We ran r²SCAN on YRh₂PtB (P4/mmm) and found that its u_rms,∥c(B, 298 K) is 0.072 Å and its rms displacement of B perpendicular to c at 298 K is 0.081 Å.